First-principles data

crystal, symmetry, system, functional, remark, result
the gas-phase reaction Ti(NEtMe)4 → Ti(NEtMe)3 + NEtMe, -, -, r²SCAN-D4//PBE0-D3(BJ), not checked against measurements, bond dissociation enthalpy at 298 K 321.9 kJ/mol
zirconium oxide (ZrO2), P42/nmc, F-on-O substitution, HSE06, this method missed its lab check, maximum stable charge state 1 e; minimum stable charge q_min -1 e
5-atom cluster of titanium on an α-cristobalite SiO2(101) slab terminated with 4.9 single silanols nm⁻², -, "lowest form found, unreacted with the surface", r²SCAN+rVV10, this method missed its lab check; may include a change of the surface itself; rests on an intact structure that is metastable against reacting with the surface, energy per atom to break the cluster up completely into isolated adatoms on the surface 1.87 eV; E_detach (one atom to an isolated adatom) 2.80 eV; energy per atom relative to the bulk metal 2.06 eV; E_b = (E_slab + n E_atom − E_cluster/slab)/n 2.82 eV; splitting energy into 3-atom + 2-atom adsorbed clusters 2.65 eV
Mg-Ta co-doped wurtzite AlN with 25% Mg and 12.5% Ta on the cation sites, -, "(0001) film at -1% biaxial strain, one quasi-random Al30Mg12Ta6N48 cell", r²SCAN, not checked against measurements, a-axis lattice constant 3.189 Å; unit-cell edge c 5.109 Å
P substituting for Sc at the Al3Sc(111)/N-terminated WC-type TaN(0001) coincidence interface, -, "substituting on the most open Sc site, one solute atom per 0.87 nm², matched at 1:4 surface cells, rotated by 0°, TaN strained by -1.6% and -1.6%", r²SCAN, "not checked against measurements; an idealized interface, with no sites tried inside the TaN", segregation energy from substitutional solution in the Al3Sc bulk (negative when the solute is bound) -0.70 eV
pristine iridium (111) substrate, -, "Si atom (bonded to 3 C and Cl) of intact adsorbed SiMe3Cl, coverage 0.98 per nm²", RPBE ΔSCF on r²SCAN+rVV10 geometries, "not checked against measurements; at best metastable, as a reacted form is lower", Si 2p3/2 core-level shift relative to Si bonded to 3 C and Cl in gas-phase SiMe3Cl (adsorbate-free surface's work function added) -0.53 eV
gas-phase electron-impact dissociative ionization e + MoCl2 → MoCl⁺ + Cl + 2e, -, -, ωB97M-V//ωB97X-D3(BJ), not checked against measurements, 0 K thermochemical limit for the reaction 11.93 eV
reaction OsO3F(g) + e⁻ → OsO3⁻(g) + F(g), -, -, B2GP-PLYP-D3(BJ)//ωB97X-D3(BJ), not checked against measurements, 0 K thermochemical limit for the reaction 0.28 eV
monoclinic P21/c phase of ZrO2 with 1.56% uncompensated vacancies on the O sublattice, -, "clamped to the polar phase's (111) plane at 0% biaxial strain, in its own lowest orientation, Zr32O63 cell", r²SCAN, not checked against measurements; the monoclinic phase is strongly distorted, smallest of the three pseudocubic lattice parameters 5.103 Å; middle pseudocubic lattice parameter 5.208 Å; largest pseudocubic lattice parameter 5.425 Å
"on Ru(10-11), the step Ru(CH3C(O)CHC(CH2)O)(a) → Ru(a) + CH3C(O)CHC(CH2)O(a)", -, -, RPBE//rev-vdW-DF2, -, activation energy from the adsorbed reactant 0.80 eV
O-vacancy defect near the interface of an amorphous Al2O3 film on amorphous InGaZn4O7, -, "1.4 Å into the amorphous InGaZn4O7 from interface 2, total charge 0, reaction: the O vacancy + H2 → 2 H on its cations", r²SCAN, one path at one site in one model; not checked against measurements, "E_TS − E(site⁰) − E(H2, gas) 1.42 eV; relative energy of the final state (zero: separated neutral site and H2 gas molecule) 0.20 eV"
a-Ta2O5 slab with 4.7 surface OH per nm², -, "reaction HfCp2Cl2 → Hf(C5H5)2Cl* + Cl* (HfCp2Cl2 = dichlorobis(cyclopentadienyl)hafnium), 1.27 nm² cell", rev-vdW-DF2//r²SCAN+rVV10, not checked against measurements; one patch of a glass that a learned potential made; the slab has a lower form, reaction energy from the separated reactants to the adsorbed products -1.17 eV
gas-phase ion-pair formation e⁻ + SiPh(OMe)3 → SiPh(OMe)2⁺ + OCH3⁻ + e⁻, -, -, B2GP-PLYP-D3(BJ)//ωB97X-D3(BJ), not checked against measurements, 0 K thermochemical limit for the reaction 9.34 eV
isolated Au atom on a suspended pristine 1T-PtS2 monolayer, -, at the transition state for passing through, r²SCAN+rVV10, -, E_def of the sheet 5.46 eV
an isolated pair of neutral Al and Cr atoms, -, lowest electronic state found, scalar-relativistic r²SCAN, -, E(next) − E(lowest) for the electron configurations found at R = 2 Å 0.36 eV; E(next) − E(lowest) for the electron configurations found at R = 2.2 Å 0.13 eV; E(next) − E(lowest) for the electron configurations found at R = 2.4 Å 0.08 eV
bare Mo(110), -, "ordered monolayer of the sulfonic acid C8H18O3S (R-SO3H → RSO3* + ½ H2, R = octyl), 4.77 molecules per nm², 1 per cell", r²SCAN+rVV10 on rev-vdW-DF2 geometries, not checked against measurements, "ΔE_rxn per molecule (vs uncoated surface + gas, negative if favourable) -3.39 eV; work function of the bare surface 4.76 eV"